| Formula | Symmetry | Case | Functional | Remark | Surface energy [J/m2] |
|---|---|---|---|---|---|
| La3Pt4Zn4 | Immm | (114) surface | r²SCAN | - | 1.1 |
| stannite-type Cu2CdSnTe4 | - | (112) face | r2SCAN+rVV10 | may be polar | 0.5 |
| AgCdAlTe3 | Cc | (101) face | r2SCAN+rVV10 | - | 0.4 |
| LaNiIn | P-62m | (11-21) surface, another cut, no spin | r²SCAN | - | 1.0 |